When TiCu2 (space group P6/mmm) is calculated with DFT (PBEsol), the θD from elastic constants is 417.9 K.
We ran HSE12s on the (001) surface of Ru5PdGa6 (space group Immm) (19.1 Å film) and found that its near-Fermi-level density of states (DOS, window half-width ≈ 0.2 eV) is 0.346 states/eV per atom.
When InBi2 (space group P6/mmm) is calculated with DFT (PBEsol) (remark: doubtful), the near-Fermi-level density of states (DOS, window half-width ≈ 0.4 eV) is 0.544 states/eV per atom.
We ran DFT-LDA on Ca2MgMoO6 (space group Fm-3m) and found that its directionally averaged hole effective mass (harmonic mean) is 1.226 m_e.
We ran DFT (PBEsol) on the Sr-Co-Ga compound SrCo2Ga2 (space group I4/mmm, no. 139) and found that its near-Fermi-level density of states (DOS, window half-width ≈ 0.4 eV) is 0.636 states/eV per atom.
We ran DFT (PBEsol) on cubic GaFeMn2(1 1 0) surface (6.0 Å film) (remark: doubtful) and found that its near-Fermi-level density of states (DOS, window half-width ≈ 0.2 eV) is 1.000 states/eV per atom and its spin polarization near the Fermi level is -23.34 %.
When a neutral C monovacancy (next to 5 Nb and 1 Ti) in TiNb4TaC6 (titanium niobium tantalum carbide) (space group P1, no. 1) (36-atom cell, from the pure elements) is calculated with DFT-LDA (remark: doubtful: it includes the strain energy of another functional's geometry), the E_f is 0.29 eV.
When a neutral P monovacancy (site 2 of 4) in Ga6InP4As3 (space group Cm, no. 8) (42-atom cell, from the pure elements) is calculated with PET-OMat-S (machine-learned potential), the E_f is 3.08 eV.
We ran BEEF-vdW on Y2Ge3 (yttrium germanide) (space group Immm, no. 71) (remark: doubtful: it includes the strain energy of another functional's geometry) and found that its E_f is -0.72 eV/atom.
We ran mBEEF on KSrCaBiO5 (space group Imm2) (remark: doubtful: it includes the strain energy of another functional's geometry) and found that its E_f is -2.14 eV/atom.
We ran HSEsol on the Ca-Pt-Ga-Sn compound Ca3PtGa3Sn2 (space group P31m, no. 157) and found that its near-Fermi-level density of states (DOS, window half-width ≈ 0.4 eV) is 0.300 states/eV per atom.
We ran DFT (PBEsol) on Cs2GeF2BrCl3 (space group Fmm2, no. 42) (remark: doubtful: the cell and its end members may not have kept one structure) and found that its excess enthalpy over a mechanical mixture of I4/mmm Cs2GeF2Cl4 and I4/mmm Cs2GeF2Br4 is 2.092 meV atom⁻¹.